r2SCAN+rVV10 run on m-HfO2(-111), initially bare, θ(HBr) = 1.5 nm⁻², 1.31 nm² supercell (remark: from a provisional projection) finished: average ICOHP of the Br-Hf bonds for added Br coordinated to 1 Hf = -3.24 eV, mean bromine–hafnium bond order (ICOBI) for added bromine bound to 1 Hf = 0.56